1. AgCuZnSiTe4 [I-4], (110) surface: RPBE (remark: relaxed again to a volume 9% larger than its try's) E$_{ads}$(H) from RPBE 0.47 eV
2. tetragonal CuHg$_{2}$AlSe$_{4}$ [I-4]: HSE06+D3 theoretical direct gap E$_{g}$^dir 0.99 eV, theoretical band gap with SOC 0.90 eV, ρ 6.92 g cm⁻³, energy relative to the most stable decomposition products 2 meV/atom